MgZnSe₂ (space group No. 160), (112̄0) surface, thickness t = 8.3 Å
functional: LAK
remark: doubtful: it includes the strain energy of another functional's geometry
surface energy: 0.5 J/m2